First-principles data

We ran r²SCAN, of the electrons alone, at long wavelengths on cubic Na3PSe4 [I-43m, cubic] and found that its linear birefringence is 0.000 and its refractive index (RI) is 2.196.

We ran an optimally tuned hybrid (PBE-based) on cinnabar-type HgSe and found that its tuned short-range Fock exchange fraction α is 25.0 % and its spread of the Wannier function used for tuning is 3.60 Å².

We ran r²SCAN+rVV10 on Cs1 Se3 Y1 Zn1 [Cmcm, orthorhombic] and found that its ΔE_f is -1.66 eV per atom.

When Br2 Cs1 F1 [P4/mmm, tetragonal] is calculated with r²SCAN+rVV10, the calculated Kane energy at the minimum direct band gap is 0.02 eV.

We ran phonons alone in r²SCAN, at 300 K on Cl1 La1 [P6_3/mmc, hexagonal] and found that its electron mean free path λ at 300 K (r2SCAN) is 12.3 nm.

We ran r2SCAN on Ba3 O9 Te2 [P6_3/mmc, hexagonal] and found that its calculated density is 5.90 g/cc, its energy above the lowest-energy combination of other phases is 54 meV atom⁻¹ and its cohesive energy E_c is 4.69 eV per atom.

We ran HSE06, of the electrons alone, at long wavelengths on Li2GaAlSi2 [P-4m2] and found that its linear birefringence is 0.007 and its refractive index (RI) is 3.850.

We ran r²SCAN, of the electrons alone, at long wavelengths on Al1 B2 O12 P3 [P1, triclinic] and found that its refractive index (RI) is 1.469 and its linear birefringence is 0.040.

We ran r2SCAN on 1T-SiTe2 and found that its average volume per atom is 29.4 A^3/atom.

When ThOs2 [Fd-3m] is calculated with PBEsol with the coupling to phonons, the electronic heat capacity coefficient γ_el is 12.48 mJ/(mol K²).

We ran r²SCAN+rVV10 on Br2 Nb1 O1 [C2, monoclinic] and found that its effective mass of electrons is 1.01 m_0.

We ran HSE06 on Au1 Cl4 Tl1 [P-1, triclinic] and found that its calculated E_gap is 2.10 eV.

We ran optB86b-vdW on Bi1 Br2 F1 [Cmcm, orthorhombic] and found that its average volume per atom is 28.0 A^3/atom.

We ran PBEsol on Lu2 Sb2 Zr1 [P4/nmm, tetragonal] and found that its minimum directional plasma frequency is 0.82 eV, its maximum directional plasma frequency ω_p,max is 3.31 eV, its root-mean-square Fermi speed ⟨v_F²⟩^(1/2) is 3.81 10⁵ m/s, its resistivity–mean free path product is 27.3 10⁻¹⁶ Ω m², its ρλ along the best axis is 18.8 10⁻¹⁶ Ω m² and its highest ρλ among the transport axes is 261.1 10⁻¹⁶ Ω m².

When Hf1 Si1 Ti1 [P4/nmm, tetragonal] is calculated with r2SCAN, the ΔE_f is -0.78 eV per atom.

When Be1 Sc2 Zn1 [Fm-3m, cubic] is calculated with PBEsol, the logarithmically averaged phonon energy ħω_log is 21.1 meV, the λ_L (clean limit) is 54 nm, the coherence length ξ of the defect-free superconductor is 1090 nm and the λ_ep⟨(ħω)²⟩ is 327 meV².

We ran r2SCAN on Hg4[B3O5(OH)]2·H2O [P1] and found that its energy above the lowest-energy combination of other phases is 7 meV atom⁻¹.

We ran anisotropic Eliashberg theory in r²SCAN on Be [P-3m1] and found that its r2SCAN superconducting critical temperature from the anisotropic Eliashberg equations is 0.0 K. Experiment gives Be (P63/mmc) a superconducting temperature of 0.026 K (crystalline state).

When Ag1 Cs1 [Pm-3m, cubic] is calculated with r2SCAN, the ΔE_f is 0.11 eV per atom.

We ran r2SCAN on Ge1 N1 Sr3 [Pm-3m, cubic] and found that its width of the photon-energy interval showing hyperbolic behaviour is 0.00 eV, its chroma C* is 13, its lightness in CIE L*a*b* colour space is 51, its color coordinate a* is -3, its b* component in CIE L*a*b* color space is -13 and its smallest eigenvalue of the plasma frequency tensor is 2.33 eV.

When Ba2PdWO6 [I4/m] is calculated with r2SCAN, the ΔE_f is -2.42 eV per atom.

When Ba2 Mn1 S3 [Pnma, orthorhombic] is calculated with r²SCAN+rVV10, the ΔE_f is -2.05 eV per atom.

We ran r²SCAN+rVV10 on Li1 Rb1 Se1 [P4/nmm, tetragonal] and found that its calculated density is 3.65 g/cc, its energy above the lowest-energy combination of other phases is -53 meV atom⁻¹ and its cohesive energy E_c is 3.11 eV per atom.

When W2Os5BeB2 [P4/mbm] is calculated with LDA, the TD-DFT reflectivity R at λ = 58.4 nm is 39.6 %, the TD-DFT reflectivity R at λ = 30.4 nm is 0.96 %, the 1/α at 58.4 nm (TDDFT) is 4.4 nm and the 1/α at 30.4 nm (TDDFT) is 17.4 nm.